Computed values

ZrSSe [C2/m] (+1.5% uniaxial strain along [010], other dimensions held) was studied in PBE+D3(BJ), where its strain energy equals 1.964 meV per atom and its longitudinal stress in uniaxial tension (+) or compression (−) equals 1.785 GPa. Within PET-OMat-S (machine-learned potential), WMoSi4 [C2/m] (-2% uniaxial strain along [100]) is found to have a strain energy of 7.420 meV per atom and a longitudinal stress in uniaxial tension (+) or compression (−) of -8.907 GPa. CaPbTi2O6 [P4mm] (+2.4% uniaxial strain along [110], other dimensions held) was studied in PET-OMAD-S (machine-learned potential), where its strain energy equals 5.633 meV per atom and its longitudinal stress in uniaxial tension (+) or compression (−) equals 6.117 GPa. Within vdW-DF-C09, CuAu-type InGaAs2 (+0.75% biaxial strain in the (001) plane) is found to have a strain energy of 0.782 meV per atom and a mean in-plane normal stress in the tension-positive convention of 0.637 GPa. Within MACE-MPA-0 (machine-learned potential), SnHf5N8 [R-3m] (-1% biaxial strain in the (0001) plane) is found to have a strain energy of 2.813 meV per atom and a mean in-plane normal stress in the tension-positive convention of -3.432 GPa. WMoSe3Te [P3m1] (-3.6% biaxial strain in the (0001) plane) was studied in PET-OMAD-S+D3(BJ) (machine-learned potential), where its strain energy equals 37.87 meV per atom and its mean in-plane normal stress in the tension-positive convention equals -8.877 GPa. hexagonal Mg2Ni (-1% uniaxial strain along [0001]) was studied in EAM (force field) (remark: doubtful: it relaxed to a cell whose proportions differ from the given one's by over 8%), where its strain energy equals 0.324 meV per atom and its longitudinal stress in uniaxial tension (+) or compression (−) equals -0.536 GPa. willemite-II Si3N4 [I-43d] (+2% biaxial strain in the (001) plane, other dimensions held) was studied in PBEsol, where its strain energy equals 13.17 meV per atom and its mean in-plane normal stress in the tension-positive convention equals 10.84 GPa. SnSi2Ge3 [Imm2] (+2.4% biaxial strain in the (001) plane) was studied in PBE, where its strain energy equals 9.595 meV per atom and its mean in-plane normal stress in the tension-positive convention equals 2.575 GPa. Within EAM (force field), Co3Pt2Cu3 [P4mm] (+1.8% shear strain between [001] and [110]) is found to have a strain energy of 1.000 meV per atom and a shear component of the stress tensor of 1.502 GPa. Within PET-OMat-S (machine-learned potential), CoPtSi2 [Pmc21] (+3.38% shear strain between [100] and [010]) is found to have a strain energy of 5.475 meV per atom and a shear component of the stress tensor of 3.836 GPa. L12 LaPb3 (+2% biaxial strain in the (001) plane) was studied in PET-OMAD-S (machine-learned potential), where its strain energy equals 0.704 meV per atom and its mean in-plane normal stress in the tension-positive convention equals 0.170 GPa.